DFT results

LDA gives an AbA/BcB/CaC/AbA/BcB/AbA-stacked 6-layer MoS₂ (site order: bottom to top, uppercase = anion) (remark: not checked against measurements) a lattice constant (fixed at the lone layer's) of 3.120 Å, an electrostatic potential step (vacuum above minus below) of -249.5 mV and an out-of-plane 2D polarization (positive upward) of -2.209 pC/m.